DFT results

| Compound | System | Functional | Remark | Result |
|---|---|---|---|---|
| the gas-phase reaction GaH2(NEt2) → GaH + HNEt2 | - | r2SCAN-D4//PBE0-D3(BJ) | not checked against measurements | enthalpy of activation, ΔH‡, at T = 298 K for one step 223.0 kJ/mol |
| gas-phase addition pathway from MoOF₄ + H₂O to Mo(OH)₂F₄ | - | PBE0-D3(BJ)//ωB97X-D3(BJ) | not checked against measurements | activation enthalpy at 298 K relative to the separated reactants on the singlet surface 97.6 kJ/mol |
| reaction of RuCl₄ with CH₃OH to form Ru(CH₃O)Cl₃ and HCl in the gas phase | - | ωB97M-V//ωB97X-D3(BJ) | this method missed its lab check on activation energies; the saddle lies below the separated products; a ground state's spin is unsure | activation enthalpy at 298 K relative to the separated reactants on the singlet surface 13.2 kJ/mol |
| gas-phase reaction Mg(OtBu)2 + H2O → Mg(OH)(OtBu) + tBuOH | - | ωB97M(2)//PBE0-D3(BJ) | not checked against measurements; the saddle lies below the separated products; the reactants first form a complex; the barrier from the reactants' complex may be much higher | enthalpy of activation at 298 K (one step, relative to separated reactants) -79.9 kJ/mol |
| the gas-phase reaction TaH5 + H2O → TaH4(OH) + H2 | - | PBE0-D3(BJ) | not checked against measurements; the reactants first form a complex; the barrier from the reactants' complex may be much higher | enthalpy of activation at 298 K (one step, relative to separated reactants) -53.1 kJ/mol; entropy of activation at 298 K and 1 bar (elementary step, from separated reactants) -145 J/(mol K) |
| gas-phase reaction Sn(OMe)4 + H2S → Sn(OMe)3(SH) + MeOH | - | PBE0-D3(BJ) | not checked against measurements; the reactants first form a complex; the barrier from the reactants' complex may be much higher | enthalpy of activation at 298 K (one step, relative to separated reactants) -16.7 kJ/mol; entropy of activation at 298 K and 1 bar (elementary step, from separated reactants) -163 J/(mol K) |
| gas-phase oxidative addition Mo(CH2CHCH2)Cp(CO) + H2O → MoH(CH2CHCH2)Cp(OH)(CO) | - | PW6B95-D3(BJ)//ωB97X-D3(BJ) | the same calculation in ωB97M-V missed its lab check on activation energies; part of the path wasn't followed, so the barrier may be higher | activation enthalpy at 298 K relative to the separated reactants on the singlet surface 29.9 kJ/mol |
| the gas-phase reaction AlMe2(NMe2) → AlHMe2 + MeN=CH2 | - | ωB97M(2)//PBE0-D3(BJ) | not checked against measurements; the saddle lies below the separated products | enthalpy of activation, ΔH‡, at T = 298 K for one step 166.8 kJ/mol |
| the gas-phase reaction Ti(NMe2)3(OtBu) → Ti(NMe2)3(OH) + Me2C=CH2 | - | ωB97M(2)//ωB97M-V | not checked against measurements | enthalpy of activation, ΔH‡, at T = 298 K for one step 246.0 kJ/mol |
| gas-phase addition pathway from MoO₂Cl₂ + NH₃ to MoO(NH₂)(OH)Cl₂ | - | PW6B95-D3(BJ)//ωB97X-D3(BJ) | not checked against measurements | activation enthalpy at 298 K relative to the separated reactants on the singlet surface 96.7 kJ/mol |
| the gas-phase reaction MoOF4 + H2 → Mo(O)HF3 + HF | - | PBE0-D3(BJ) | not checked against measurements | enthalpy of activation at 298 K (one step, relative to separated reactants) 155.4 kJ/mol; entropy of activation at 298 K and 1 bar (elementary step, from separated reactants) -111 J/(mol K) |
| gas-phase reaction Ti(OEt)4 + NH3 → Ti(NH2)(OEt)3 + EtOH | - | CCSD(T)//PBE0-D3(BJ) | not checked against measurements; the saddle lies below the separated products; the barrier from the reactants' complex may be much higher | enthalpy of activation at 298 K (one step, relative to separated reactants) 50.0 kJ/mol |
| gas-phase reaction InH2(NEtMe) → InH2(NHMe) + C2H4 | - | r2SCAN-D4//PBE0-D3(BJ) | not checked against measurements | enthalpy of activation, ΔH‡, at T = 298 K for one step 257.4 kJ/mol |
| gas-phase reaction SnMe3(OMe) → SnHMe3 + HCHO | - | ωB97M-V//PBE0-D3(BJ) | not checked against measurements | enthalpy of activation, ΔH‡, at T = 298 K for one step 214.9 kJ/mol; single-step Gibbs free energy barrier at 298 K and 1 bar 219 kJ/mol; single-step Gibbs free energy barrier at 500 K and 1 bar 221 kJ/mol; single-step Gibbs free energy barrier at 700 K and 1 bar 223 kJ/mol |
| gas-phase reaction SbH3 + H2O → SbH2(OH) + H2 | - | r2SCAN-D4//PBE0-D3(BJ) | not checked against measurements; the barrier from the reactants' complex may be much higher | enthalpy of activation at 298 K (one step, relative to separated reactants) 150.5 kJ/mol |
| gas-phase reaction Y(OMe)3 + NH3 → Y(NH2)(OMe)2 + MeOH | - | ωB97M(2)//ωB97M-V | not checked against measurements; the saddle lies below the separated products; the reactants first form a complex; the barrier from the reactants' complex may be much higher | enthalpy of activation at 298 K (one step, relative to separated reactants) -25.8 kJ/mol |
| gas-phase reaction Hf(NMe2)3(O2CH) → HfH(NMe2)3 + CO2 | - | ωB97M(2)//PBE0-D3(BJ) | not checked against measurements | enthalpy of activation, ΔH‡, at T = 298 K for one step 180.9 kJ/mol |
| vapor-phase conversion of RhCl(CO) into RhH(OH)Cl(CO) via H₂O oxidative addition | - | PBE0-D3(BJ)//ωB97X-D3(BJ) | the same calculation in ωB97M-V missed its lab check on activation energies | activation enthalpy at 298 K relative to the separated reactants on the singlet surface 43.6 kJ/mol |
| gas-phase reaction NH3 + SiH(NH2)3 → H2 + Si(NH2)4 | second reactant: a molecular model of a hydride on nitride; surface modeled: silicon nitride | PW6B95-D3(BJ)//ωB97X-D3(BJ) | not checked against measurements | activation enthalpy at 298 K relative to the separated reactants on the singlet surface 132.3 kJ/mol |
| gas-phase reaction BCl2(NEt2) → BCl2(NHEt) + C2H4 | - | CCSD(T)//PBE0-D3(BJ) | not checked against measurements | enthalpy of activation, ΔH‡, at T = 298 K for one step 347.7 kJ/mol |
| the gas-phase reaction MoO2Br2 + SiH(NH2)3 → MoH(O)(OSi(NH2)3)Br2 | second reactant: a molecular model of a hydride on nitride; surface modeled: silicon nitride | r2SCAN-D4//ωB97X-D3(BJ) (ωB97X-V for some structures) | not checked against measurements; another of the model's groups binds in the highest saddle, which may lie too low | activation enthalpy at 298 K relative to the separated reactants on the singlet surface 11.2 kJ/mol |
| the gas-phase addition MoO2I2 + SiH4 → Mo(SiH3O)(OH)I2 | - | PW6B95-D3(BJ)//ωB97X-D3(BJ) | not checked against measurements | activation enthalpy at 298 K relative to the separated reactants on the singlet surface 164.3 kJ/mol |
| the gas-phase reaction SnMe3(nPr) → SnHMe3 + propene | - | r2SCAN-D4//PBE0-D3(BJ) | not checked against measurements | enthalpy of activation, ΔH‡, at T = 298 K for one step 287.3 kJ/mol |
| the gas-phase reaction SiMe3(NiPr2) → SiHMe3 + iPrN=CMe2 | - | ωB97M-V//PBE0-D3(BJ) | not checked against measurements | enthalpy of activation, ΔH‡, at T = 298 K for one step 322.0 kJ/mol; single-step Gibbs free energy barrier at 298 K and 1 bar 326 kJ/mol; single-step Gibbs free energy barrier at 500 K and 1 bar 327 kJ/mol; single-step Gibbs free energy barrier at 700 K and 1 bar 329 kJ/mol |